DFT results

GeTaCSn (space group #25) by GGA-PBE -> formation energy per atom 0.55 eV per atom
Pt₃PdGeSi₃ (space group #6) by optB88-vdW (remark: doubtful: it includes the strain energy of another functional's geometry) -> formation energy per atom -0.52 eV per atom
SnSrHf₂O₆ (space group #38) by vdW-DF -> formation energy per atom -3.26 eV per atom
Sc₂GaN₃ (space group #164) by GGA-PBE (remark: doubtful: it includes the strain energy of another functional's geometry) -> formation energy per atom -1.25 eV per atom
GaLuO₃ (space group #194) by GGA-PBEsol -> formation energy per atom -2.37 eV per atom
GdRuGeSi (space group #71) by PBE+U -> formation energy per atom -0.66 eV per atom
Tl₃AsSe₃ (thallium arsenic selenide) (space group #160) by GGA-PBEsol -> formation energy per atom -0.26 eV per atom
CdBr₂ (cadmium bromide), free-standing 2D crystal by GGA-PBEsol -> formation energy per atom -0.99 eV per atom
LiBS2 (space group I-42d) by PBE+D3(BJ) (remark: doubtful: it includes the strain energy of another functional's geometry) -> formation energy per atom -0.93 eV per atom
Co2ZrSi2 (space group I4/mmm) by PET-OMat-S (machine-learned potential) -> formation energy per atom -0.80 eV per atom
Ti4AlN5 (space group C2/m) by MACE-MPA-0 (machine-learned potential) -> formation energy per atom -1.62 eV per atom
V2NbCN2 (space group Pm) by PET-MAD-S 1.6 (machine-learned potential) -> formation energy per atom -0.84 eV per atom
AgBiF₄ (space group #166) by GGA-PBE -> formation energy per atom -1.90 eV per atom
IrNi₃Si₄ (space group #6) by RPBE (remark: doubtful: it includes the strain energy of another functional's geometry) -> formation energy per atom -0.52 eV per atom
Ta₆CN₂ (space group #149) by r²SCAN -> formation energy per atom -0.94 eV per atom
InBPAs (space group #25) by r²SCAN -> formation energy per atom 0.04 eV per atom